Calculated properties

| Crystal | System | Theory | Remark | C_Q (e²qQ/h) of ¹⁷O [MHz] |
|---|---|---|---|---|
| a-InGaZnO$_{4}$ (low density, 5.24 g/cc) | O atom (bonded to 2 In and 2 Zn; 3.12 Å from the defect) at an O vacancy (charge +2; the missing O was bonded to 1 In, 1 Ga and 1 Zn; nearest metals Zn at 2.2 Å, Ga at 3.0 Å, Zn at 3.4 Å, In at 3.4 Å and Zn at 3.4 Å) | HSE06 on r²SCAN geometries | such values missed their lab check; a learned potential made the glass; the structure isn't a minimum in HSE06; includes a lasting rearrangement of the glass | -3.59 |